{"formula": "BaLa5Zn4", "sg": "P4/mmm", "xc": "r2SCAN", "mean Bader basin volume (Ba) [Å³]": 42.5, "mean Bader basin volume (La) [Å³]": 30.8, "mean Bader basin volume (Zn) [Å³]": 28.2}
{"formula": "Y3Co2Cu", "sg": "P4/mmm", "xc": "r2SCAN", "mean Bader basin volume (Y) [Å³]": 16.2, "mean Bader basin volume (Co) [Å³]": 23.6, "mean Bader basin volume (Cu) [Å³]": 24.2}
{"formula": "CsAcNb2O7", "sg": "P4/mmm", "xc": "r2SCAN", "mean Bader basin volume (Cs) [Å³]": 34.6, "mean Bader basin volume (Ac) [Å³]": 19.5, "mean Bader basin volume (Nb) [Å³]": 9.4, "mean Bader basin volume (O) [Å³]": 14.8}
{"formula": "ScIr2B2", "sg": "I4/mmm", "xc": "r2SCAN", "mean Bader basin volume (Sc) [Å³]": 9.7, "mean Bader basin volume (Ir) [Å³]": 17.5, "mean Bader basin volume (B) [Å³]": 8.4}
{"formula": "Ag5Te4", "sg": "P-1", "xc": "r2SCAN", "mean Bader basin volume (Ag) [Å³]": 20.4, "mean Bader basin volume (Te) [Å³]": 29.9}
{"formula": "Sr2GaSn", "sg": "P21/m", "xc": "r2SCAN", "mean Bader basin volume (Sr) [Å³]": 22.9, "mean Bader basin volume (Ga) [Å³]": 39.0, "mean Bader basin volume (Sn) [Å³]": 47.2}
{"formula": "schuetteite (Hg3O2(SO4))", "sg": "P3121", "xc": "r²SCAN+rVV10", "mean Bader basin volume (Hg) [Å³]": 19.6, "mean Bader basin volume (S) [Å³]": 3.6, "mean Bader basin volume (O) [Å³]": 13.6}
{"formula": "TaVMn2Fe2Ge2", "sg": "P-4m2", "xc": "r2SCAN", "mean Bader basin volume (Ta) [Å³]": 14.9, "mean Bader basin volume (V) [Å³]": 10.9, "mean Bader basin volume (Mn) [Å³]": 12.1, "mean Bader basin volume (Fe) [Å³]": 12.9, "mean Bader basin volume (Ge) [Å³]": 17.0}
{"formula": "FeN2Se2", "sg": "C2/m", "xc": "r²SCAN+rVV10", "mean Bader basin volume (Fe) [Å³]": 10.0, "mean Bader basin volume (N) [Å³]": 17.5, "mean Bader basin volume (Se) [Å³]": 27.0}
{"formula": "rock-salt PuAs", "xc": "r²SCAN+rVV10", "mean Bader basin volume (Pu) [Å³]": 21.9, "mean Bader basin volume (As) [Å³]": 30.1}
{"formula": "Ag2HgSnSe3S", "sg": "Cm", "xc": "r²SCAN+rVV10", "mean Bader basin volume (Ag) [Å³]": 23.1, "mean Bader basin volume (Hg) [Å³]": 26.5, "mean Bader basin volume (Sn) [Å³]": 21.1, "mean Bader basin volume (Se) [Å³]": 30.8, "mean Bader basin volume (S) [Å³]": 26.8}
{"formula": "Pd8AlP2", "sg": "C2/m", "xc": "r2SCAN", "mean Bader basin volume (Pd) [Å³]": 16.3, "mean Bader basin volume (Al) [Å³]": 7.8, "mean Bader basin volume (P) [Å³]": 11.9}
{"formula": "TbNi4Si", "sg": "Cmmm", "xc": "r2SCAN", "mean Bader basin volume (Tb) [Å³]": 15.3, "mean Bader basin volume (Ni) [Å³]": 12.8, "mean Bader basin volume (Si) [Å³]": 13.2}
{"formula": "C9H10AgClN6O4", "sg": "P-1", "xc": "r²SCAN+rVV10", "mean Bader basin volume (Ag) [Å³]": 20.1, "mean Bader basin volume (C) [Å³]": 9.6, "mean Bader basin volume (O) [Å³]": 16.7, "mean Bader basin volume (N) [Å³]": 15.6, "mean Bader basin volume (H) [Å³]": 5.8, "mean Bader basin volume (Cl) [Å³]": 5.4}
{"formula": "YCrIrO6", "sg": "P-31c", "xc": "r²SCAN+U", "mean Bader basin volume (Y) [Å³]": 12.8, "mean Bader basin volume (Cr) [Å³]": 7.3, "mean Bader basin volume (Ir) [Å³]": 10.7, "mean Bader basin volume (O) [Å³]": 12.9}
{"formula": "SrCa2ZnF8", "sg": "P2/m", "xc": "r2SCAN", "mean Bader basin volume (Sr) [Å³]": 15.6, "mean Bader basin volume (Ca) [Å³]": 11.5, "mean Bader basin volume (Zn) [Å³]": 9.3, "mean Bader basin volume (F) [Å³]": 14.1}
{"formula": "K2TiW3O12", "sg": "R-3m", "xc": "r2SCAN", "mean Bader basin volume (K) [Å³]": 23.8, "mean Bader basin volume (Ti) [Å³]": 6.7, "mean Bader basin volume (W) [Å³]": 8.6, "mean Bader basin volume (O) [Å³]": 15.2}
{"formula": "MgPt7Ge2", "sg": "I4/mmm", "xc": "r2SCAN", "mean Bader basin volume (Mg) [Å³]": 5.0, "mean Bader basin volume (Pt) [Å³]": 19.1, "mean Bader basin volume (Ge) [Å³]": 10.7}
{"formula": "ordered CaZn2Ga0.5Al1.5", "sg": "P-4m2", "xc": "r2SCAN", "mean Bader basin volume (Ca) [Å³]": 14.4, "mean Bader basin volume (Zn) [Å³]": 23.4, "mean Bader basin volume (Ga) [Å³]": 21.3, "mean Bader basin volume (Al) [Å³]": 15.8}
{"formula": "Ag2In5", "sg": "I4/mmm", "xc": "r2SCAN", "mean Bader basin volume (Ag) [Å³]": 19.3, "mean Bader basin volume (In) [Å³]": 24.9}
{"formula": "RbNaMgO2", "sg": "C2/c", "xc": "r2SCAN", "mean Bader basin volume (Rb) [Å³]": 25.2, "mean Bader basin volume (Na) [Å³]": 8.2, "mean Bader basin volume (Mg) [Å³]": 5.2, "mean Bader basin volume (O) [Å³]": 20.2}
{"formula": "Mn3Sn2Se2", "sg": "R-3m", "xc": "r2SCAN", "mean Bader basin volume (Mn) [Å³]": 13.5, "mean Bader basin volume (Sn) [Å³]": 26.4, "mean Bader basin volume (Se) [Å³]": 25.3}
{"formula": "NiAs-type FeSb", "sg": "P63/mmc", "xc": "r2SCAN", "mean Bader basin volume (Fe) [Å³]": 12.9, "mean Bader basin volume (Sb) [Å³]": 24.0}
{"formula": "Pd3Hg", "sg": "I4/mmm", "xc": "r2SCAN", "mean Bader basin volume (Pd) [Å³]": 15.7, "mean Bader basin volume (Hg) [Å³]": 17.2}